First-principles data

At the r2SCAN+rVV10 level, BaSnTe2F (P4/nmm) shows a unscreened plasma energy of free electrons of 2.39 eV, a least unscreened plasma energy over polarisations of 0.11 eV, a lowest plasmon of 12.96 eV, an interband onset of 0.34 eV, a sunlight absorbed by an opaque piece of 58 % and a daylight through a 10 nm film of 31 %. According to r²SCAN, SrSnF6 (R-3m) has a r2SCAN gap without the coupling of 5.81 eV. According to HSE, ScGa3N4 (Cm) has a calculated band gap of 3.4 eV. According to r²SCAN, CaPd3Si2 (Imma) has a field gradient Vzz (Ca) of 2.06 ×10²¹ V/m², a field gradient's asymmetry (Ca) of 0.46, a quadrupole coupling size (Ca) of 2.03 MHz, a highest NQR line (Ca) of 0.425 MHz, a field gradient Vzz (Si) of 2.25 ×10²¹ V/m² and a field gradient's asymmetry (Si) of 0.87. At the r²SCAN level, La2Mg5Ag5 (Pmmm) shows an interband ε2 (3 eV) of 6.8 and an interband ε2 (5 eV) of 4.6. At the r²SCAN level, Li3NpTi2Se6 (C2/m) shows a formation energy of -1.5 eV per atom. According to r²SCAN, Cu6FeGeSe8 (F-43m) has a plasma frequency of 2.37 eV, a rms Fermi velocity of 2.49 ×10⁵ m/s, a resistivity times mean free path of 29.0 ×10⁻¹⁶ Ω m² and a spin polarisation of current of 88 %. According to r2SCAN+rVV10, C6H6CdCl2N4 (P21/c) has an electron mass (at 3° from [10−1]) of 15 m_e and an electron mass (at 27° from the normal to the ab plane) of 43 m_e. According to r2SCAN+U+rVV10 shifted to the HSE06 gap, In2CrF5 (C2/m) has a calculated onset above band gap of 0.13 eV, an onset of direct absorption at 10 per μm of 3.19 eV, a direct absorption at 589 nm of 0.00 per μm and an efficiency of an ideal solar cell 0.5 μm thick by direct absorption of 7.5 %. At the r²SCAN level, Ni3RhGe2 (Pmc21) shows a field gradient Vzz (Rh) of -1.69 ×10²¹ V/m² and a field gradient's asymmetry (Rh) of 0.53. According to r2SCAN+rVV10, CsHg2AlS4 (I222) has an electron mass (along a) of 0.24 m_e, an electron mass (along b) of 0.35 m_e and an electron mass (along c) of 0.50 m_e. At the HSE level, C6H7NO6S2 (P-1) shows a calculated least direct gap of 4.98 eV and a calculated band gap with spin-orbit coupling of 4.97 eV. According to r²SCAN, Sr3In2Ga9 (Immm) has a volume of 23 Å³ per atom. At the r²SCAN level, PrOs2 (P63/mmc) shows a permittivity at 633 nm (ε1) of -4.6 and a permittivity at 633 nm (ε2) of 35. According to r²SCAN, Li3LaSm2Se6 (C2/m) has an electron effective mass of 0.48 electron masses. According to r²SCAN, YCu3Au2 (P6/mmm) has a permittivity at 633 nm (ε1) of -7.0 and a permittivity at 633 nm (ε2) of 9.4. According to r²SCAN, ScPtZn3 (P21/m) has a width of hyperbolic range of 0.00 eV and a mean interband ε2 from 800 to 2500 nm of 40. According to r²SCAN, Fe2Pt (P63/mmc) has an electrons per atom (filled shells, Fe 3d) of 6.7, a band centre from the Fermi level (filled shells, Fe 3d) of -2.63 eV, an electrons per atom (filled shells, Pt 5d) of 9.0 and a band centre from the Fermi level (filled shells, Pt 5d) of -3.45 eV. At the r2SCAN+rVV10 level, KGaSb (Pmmn) shows a mean Bader basin volume (K) of 24.0 Å³, a mean Bader basin volume (Ga) of 22.3 Å³ and a mean Bader basin volume (Sb) of 47.1 Å³. According to r²SCAN, PdAuO2 (C2/m) has a shear modulus of 34.1 GPa, a Young's modulus of 93.8 GPa, a Poisson ratio of 0.38, a density of 10 g/cm³, a hydrostatic bulk modulus of 116 GPa and a universal anisotropy index of 1.9. At the r²SCAN level, LaAgZnAl2 (I-4m2) shows an electrons per atom (filled shells, La 5d) of 2.3, a band centre from the Fermi level (filled shells, La 5d) of -1.87 eV, an electrons per atom (filled shells, La 4f) of 0.1, a band centre from the Fermi level (filled shells, La 4f) of -1.49 eV, an electrons per atom (filled shells, Ag 4d) of 9.7 and a band centre from the Fermi level (filled shells, Ag 4d) of -5.39 eV. According to r2SCAN+rVV10, Na2Tl3GaBr6 (C2/m) has an electrons per atom (filled shells, Tl 6s) of 1.9, a band centre from the valence band top (filled shells, Tl 6s) of -4.29 eV, an electrons per atom (filled shells, Tl 6p) of 0.8, an electrons per atom (filled shells, Ga 4s) of 1.9, a band centre from the valence band top (filled shells, Ga 4s) of -3.18 eV and an electrons per atom (filled shells, Ga 4p) of 0.9. According to r²SCAN, Ba3LaAl2O8 (P2/c) has a calculated least direct gap of 1.46 eV. At the r2SCAN+U+rVV10 level, Cs3Mn2SnBr9 (P-3m1) shows an electron effective mass of 0.38 electron masses.